First-principles data

[HSE06] Al1 Ga1 O8 P2 (space group C2) (remark: doubtful: it includes the strain energy of another functional's geometry): energy of mixing from GaPO4 and AlPO4 in the C2221 structure = 0.143 meV/atom